ordered KCdCl₁.₅I₁.₅ in P4̄m2 | DFT (PBE) | density ρ 3.392 g/cm3 | mean NN distance 2.940 Å | unit-cell edge length a 5.038 Å | cell length c 15.24 Å | average K-site bond length (12 nearest neighbors) 4.046 Å
GaAlNP in Pmc2₁ | PET-OMat-S (machine-learned potential) | atomic volume 15.4 Å³ per atom
SnSi₆C₇ in R3m, +2% biaxial strain in the (0001) plane | r2SCAN meta-GGA | hole eff. mass (directional harmonic avg.) 0.619 mₑ | E_strain 14.37 meV atom⁻¹ | average of the two in-plane principal stresses (tension taken as positive) 10.08 GPa
HfGe3Si2N8 in Pm | DFT-LDA (remark: doubtful: it includes the strain energy of another functional's geometry) | heat of formation -0.87 eV per atom
ZrMoS4 in P-6m2 | r²SCAN+D3(BJ) | density ρ 4.360 g/cm3 | mean NN distance 2.488 Å | unit-cell edge length a 3.362 Å | cell length c 12.28 Å | average Zr-site bond length (6 nearest neighbors) 2.526 Å
zincblende Sn₀.₅Ge₀.₅ | PET-OMAD-S (machine-learned potential) | ΔE relative to I4̄m2 -73.82 meV atom⁻¹
ordered Si₀.₅Ge₀.₂₅Sn₀.₂₅ in P3m1, -1.2% biaxial strain in the (10-10) plane | DFT (PBE) | atomic volume 24.5 Å³ per atom
Cd3HgSe4 in P-43m | DFT (PBEsol) | unit-cell edge length a 6.092 Å | density ρ 6.271 g/cm3 | mean NN distance 2.634 Å
SnPbBr₄ in P2/m | r2SCAN meta-GGA | theoretical energy gap 2.32 eV
Li4ScNbN4 in P2/m, -2% uniaxial strain along [100] | DFT (PBE) | hole eff. mass (directional harmonic avg.) 0.468 mₑ
ordered NbWAs₁.₅P₂.₅ in Cm, -1% uniaxial strain along [010] | PET-OMat-S (machine-learned potential) | atomic volume 16.4 Å³ per atom
Sc₂H₃P₃O₉ in P6₃/m, -0.75% biaxial strain in the (0001) plane | HSE06 hybrid DFT | theoretical energy gap 6.69 eV
ZnHgS2 in P-4m2 | PET-MAD-S 1.6+D3(BJ) (machine-learned potential) | compression modulus 67 GPa
InPbSi in P63/mmc, at 0.5 GPa | DFT (PBE) | theoretical energy gap 0.00 eV
MgZnSn4O10 in Amm2, +2% biaxial strain in the (001) plane, other dimensions held | DFT (PBEsol) | CBM effective mass 0.23 mₑ
ordered InSe₀.₅S₀.₅, sheet, +2% biaxial strain in its plane | SevenNet-0 (machine-learned potential) | E_strain 5.382 meV atom⁻¹ | mean in-plane stress (σ_xx + σ_yy)/2 (negative in compression) 1.155 N/m